Bi3Ag4Ba2Sb [C222], Mn(Bi) (5-fold site), 1 in 9; GGA-PBEsol; unit cell dimension a 6.916 Å; unit-cell parameter b 6.881 Å; unit-cell edge length c 11.52 Å; avg. dopant–NN distance (5 neighbors) 2.634 Å; relative variation of the volume per atom -1.489 %
Fe2CaSiP [I4mm]; GGA-PBEsol (remark: without LO-TO splitting); maximum zone-center phonon frequency (no LO-TO splitting) 424 1/cm
Ni3O4 [Cmmm], V(Ni)^{0} (site 2 of 2), 28-atom cell; PBEsol+DMFT; largest long-lived d-shell local moment in the paramagnetic state 1.582 μ_B; instantaneous d-shell moment (maximum over sites) 1.758 μ_B
(100)-oriented Ag3MnS4 surface [I-42m], 8.4 Å film; HSE06 hybrid DFT; N(E) within ~0.2 eV of E_F 0.257 states/eV per atom; degree of spin polarisation around E_F 98.82 %; highest spin magnetic moment among all atomic sites 3.608 μ_B
orthorhombic dicobalt silicide, Fe(Si), 25% Fe; optB86b-vdW; N(E) within ~0.4 eV of E_F 0.990 states/eV per atom; degree of spin polarisation around E_F -7.29 %; net spin magnetisation per cell 7.03 μ_B; highest spin magnetic moment among all atomic sites 2.357 μ_B
Ga2InFe13 [Amm2]; BEEF-vdW (remark: doubtful: it includes the strain energy of another functional's geometry); energy of mixing ΔE_mix (reference states: Fe13Ga3 and Fe13In3, both in space group Amm2) 16.24 meV atom⁻¹
MoW2Ta2S10 [Cm]; HSE06+D3(BJ); computed bandgap 0.00 eV
Pb2CdSnTe4 [R3m]; HISS; computed E_g (direct) 1.075 eV; directionally averaged hole effective mass (harmonic mean) 0.220 m_e
ZnMgLi2N2 [R3m]; PET-OMat-S (machine-learned potential); K_0 106 GPa
L12 Rh3Ti, Y(Rh), 1 in 24; DFT-LDA; N(E) within ~0.4 eV of E_F 0.871 states/eV per atom
(110)-oriented ZnRu2Y3 surface [P4/mmm], 4.8 Å film; HSEsol (remark: doubtful); N(E) within ~0.2 eV of E_F 0.604 states/eV per atom
Ta2PtS4Se2 [C2/m], 2D sheet, 1 layer; MACE-MPA-0 (machine-learned potential) (remark: doubtful: it includes the strain energy of another functional's geometry); enthalpy of formation -0.80 eV per atom